Computed values

At the r²SCAN level, a Sc4Rh2Pd(01-12) slab (R-3m) (terminated by a half-occupied layer of Pd, with 2 Sc beneath) shows a vacuum work function of 3.2 eV.
At the r²SCAN level, the (10-11) surface of Hf3Nb2Ga3 (P63/mcm) (ending in Ga over Nb) shows a vacuum work function of 3.9 eV.
According to r²SCAN, the (101) surface of Sc3Ag4 (I4/mmm) (ending in Ag over Sc) has a vacuum work function of 3.6 eV.
According to r²SCAN, a Ni3Cu(001) slab (P4/mmm) (Ni-terminated, with Ni and Ni beneath) has a vacuum work function of 4.9 eV.